compound, case, method, remark, result
gaseous HfCpBr3⁺, "doublet, cation of: tribromo(cyclopentadienyl)hafnium", ωB97X-D3(BJ), -, shortest centre–ligand Hf–C bond distance 2.541 Å; largest Hf–C separation between centre and ligand 2.608 Å; shortest centre–ligand Hf–Br bond distance 2.439 Å; largest Hf–Br separation between centre and ligand 2.461 Å; narrowest Br–Hf–Br angle 108 deg; largest ∠Br–Hf–Br 110 deg
gaseous Hf(MeCp)(NMe2)3⁺, "doublet, cation of: tris(dimethylamido)(methylcyclopentadienyl)hafnium", ωB97X-D3(BJ), -, shortest centre–ligand Hf–C bond distance 2.468 Å; largest Hf–C separation between centre and ligand 2.515 Å; shortest centre–ligand Hf–N bond distance 2.006 Å; largest Hf–N separation between centre and ligand 2.249 Å; smallest MeCp-Hf-N angle 107 degrees; largest MeCp-Hf-N angle 121 degrees
gaseous HfCpH, name: (cyclopentadienyl)hydridohafnium, ωB97X-D3(BJ), a ground state's spin is unsure; a structure keeps a stray imaginary mode, shortest centre–ligand Hf–C bond distance 2.494 Å; largest Hf–C separation between centre and ligand 2.532 Å; centre-to-ligand Hf–H distance 1.886 Å; Cp–Hf–H bond angle 179 deg
gaseous HfCp2F⁻, "singlet, anion of: bis(cyclopentadienyl)fluorohafnium", ωB97X-D3(BJ), -, shortest centre–ligand Hf–C bond distance 2.404 Å; largest Hf–C separation between centre and ligand 2.533 Å; distance between Hf and F 2.012 Å; ∠Cp–Hf–Cp 138 deg; Cp–Hf–F bond angle 111 deg
gaseous HfCp2Br⁺, "singlet, cation of: bromobis(cyclopentadienyl)hafnium", ωB97X-D3(BJ), -, shortest centre–ligand Hf–C bond distance 2.443 Å; largest Hf–C separation between centre and ligand 2.475 Å; distance between Hf and Br 2.489 Å; minimum Br–Hf–Cp angle 112 deg; widest angle at hafnium between bromine and a cyclopentadienyl ring centroid 113 deg; ∠Cp–Hf–Cp 135 deg
gaseous HfCpH3⁺, "doublet, rearranged, cation of: (cyclopentadienyl)trihydridohafnium", ωB97X-D3(BJ), -, smallest Hf–C separation 2.381 Å; smallest Hf–H separation 1.834 Å